Pt₂Al₃ (P-3m1, #164) (Al-rich by 0.2 at.%) was studied in PBEsol + transition-state theory with r2SCAN vibrations (remark: the same calculation in r2SCAN missed its lab check on diffusion in compounds; a lower path may exist), where its Arrhenius activation energy at 300 °C of the net-transport (not tracer) diffusivity of Pt (in the basal plane) equals 2.62 eV, its log10 of the net-transport (not tracer) diffusivity of Pt in cm²/s at 100 °C (in the basal plane) equals -39.5, its log10 of the net-transport (not tracer) diffusivity of Pt in cm²/s at 300 °C (in the basal plane) equals -27.1 and its log10 of the net-transport (not tracer) diffusivity of Pt in cm²/s at 400 °C (in the basal plane) equals -23.7.